Task: estimate the r²SCAN+rVV10 result for TiWC2 (R-3m).
Answer: net spin moment 0.0 μB per atom